PBEsol+SOC predicts that orthorhombic CoNiSnSb in Pmma has a near-Fermi-level density of states (DOS, window half-width ≈ 0.4 eV) of 0.689 states/eV per atom.
HISS gives rhombohedral SrMnF$_6$ in R$\bar{3}$m a computed widest DOS gap near the Fermi level E$_F$ of 6.375 eV, a computed highest occupied to lowest unoccupied eigenvalue gap of 6.375 eV and a largest local spin magnetic moment μ$_{spin}$ of 2.656 μB.
r²SCAN predicts that rhombohedral Ga$_4$Al$_2$BP$_7$ in R3m has an a of 3.780 angstrom and a unit-cell parameter c of 65.00 angstrom.
optB88-vdW predicts that the tetragonal Hf$_2$VC$_3$ (110) surface in I4/mmm (film 9.0 angstroms in thickness) has a near-Fermi-level density of states (DOS, window half-width ≈ 0.2 eV) of 0.304 states/eV per atom.
HSE predicts that the monoclinic Mo$_3$IrPt$_2$ (100) surface in P2/m (film 14.6 angstroms in thickness) has a near-Fermi-level density of states (DOS, window half-width ≈ 0.2 eV) of 0.520 states/eV per atom.
HSE gives gallium substituting for tungsten in a sheet of WSeTe (12.5% Ga substitution) a near-Fermi-level density of states (DOS, window half-width ≈ 0.4 eV) of 0.144 states/eV per atom.
HSE predicts that orthorhombic Mg$_4$Hf$_4$SbAs$_3$ in Amm2 has a formation enthalpy of -0.58 eV per atom.
OFR2 gives monoclinic Sc$_5$Ir$_6$Sn in C2/m a near-Fermi-level density of states (DOS, window half-width ≈ 0.4 eV) of 0.319 states/eV per atom.
N12 predicts that La substituting for Ti (14-fold site) in Ti2Ni in Fd-3m (1 in 16) has a near-Fermi-level density of states (DOS, window half-width ≈ 0.4 eV) of 1.581 states/eV per atom.
LDA gives the tetragonal Pb$_4$SnS$_5$ (110) surface in I4/m (film 19.7 angstroms in thickness) an ionisation energy of 4.33 eV.
r²SCAN gives the cubic Sr$_2$RuH$_6$ (111) surface in Fm$\bar{3}$m (film 13.0 angstroms in thickness) an EA of 0.83 eV.
HSE06+D3(BJ) predicts that monoclinic VSnS$_4$ in C2/m (remark: doubtful: the cells may be in different spin or electronic states, so their differences needn't come from the stated change) has a computed band-gap energy of 0.00 eV.
HISS predicts that a neutral calcium-on-magnesium antisite defect in orthorhombic Ca$_2$MgSbBi in Cmc2$_1$ (30-site supercell) has a computed widest DOS gap near the Fermi level E$_F$ of 1.047 eV and a computed highest occupied to lowest unoccupied eigenvalue gap of 1.047 eV.
v2-sregTM predicts that trigonal Sr$_3$Ti$_2$RhO$_9$ in P$\bar{3}$m1 has a near-Fermi-level density of states (DOS, window half-width ≈ 0.4 eV) of 0.249 states/eV per atom, a spin polarisation of the electronic states near the Fermi level of -47.74 % and a largest local spin magnetic moment μ$_{spin}$ of 0.556 μB.
r²SCAN gives hafnium substituting for yttrium in fergusonite yttrium niobate in C2/c (1 out of 8) an a of 7.018 angstrom, a cell parameter along the b axis of 10.91 angstrom, a unit-cell parameter c of 5.076 angstrom, an average distance from the impurity site to the 8 nearest atoms of 2.227 angstrom and a volume change per atom of -1.575 %.
HSE predicts that Mn substituting for Ti in TiCr2 in Fd-3m (1 in 8) has a near-Fermi-level density of states (DOS, window half-width ≈ 0.4 eV) of 0.468 states/eV per atom, a spin polarisation of the electronic states near the Fermi level of 19.71 %, a net magnetic moment of the simulation cell (spin only) of 3.184 μB and a largest local spin magnetic moment μ$_{spin}$ of 4.005 μB.
GGA-PBEsol predicts that orthorhombic IrAsTe in Pmn2$_1$ has a VRH shear modulus G of 82.78 GPa, a modulus of elasticity (Hill average) of 209.3 GPa, a polycrystalline Poisson's ratio ν (Hill average) of 0.264, a polycrystalline longitudinal elastic wave velocity v$_l$ of 4.899 km s⁻¹, a S-wave velocity of the polycrystalline material of 2.774 km s⁻¹ and a Debye temperature (elastic) of 336.6 K.
r²SCAN gives lithium substituting for nickel in CrB-type nickel monoboride (1 out of 12) an a of 2.906 angstrom, a cell parameter along the b axis of 7.356 angstrom, a unit-cell parameter c of 2.966 angstrom, an average distance from the impurity site to the 7 nearest atoms of 2.200 angstrom and a volume change per atom of 0.360 %.
HSEsol predicts that the orthorhombic BaGa$_2$Ge$_2$ (100) surface in Cmcm (film 8.8 angstroms in thickness) has a work function Φ of 3.26 eV.
HSE gives hexagonal MnMoP$_2$ in P6$_3$/mmc a near-Fermi-level density of states (DOS, window half-width ≈ 0.4 eV) of 0.321 states/eV per atom, a spin polarisation of the electronic states near the Fermi level of -41.03 % and a largest local spin magnetic moment μ$_{spin}$ of 2.767 μB.
r²SCAN predicts that monoclinic RbMn$_3$Cr$_2$S$_8$ in C2/m has a total magnetic moment per atom of 1.24 Bohr magnetons per atom.
HSE06+D3(BJ) gives phosphorus substituting for sulfur (6-fold site) in ikunolite (Bi$_4$S$_3$) (1 out of 12) (remark: doubtful: it includes the strain energy of another functional's geometry) a substitutional energy of 1.05 eV.
r²SCAN predicts that tantalum substituting for germanium in chalcopyrite cadmium germanium phosphide in I$\bar{4}$2d (1 out of 8) has a substitutional energy of 0.25 eV.
PET-MAD-S 1.6 (machine-learned potential) gives Sc6RuGe2 in P-62m a lowest zone-center optical phonon frequency (negative if imaginary) of 84.78 cm^-1.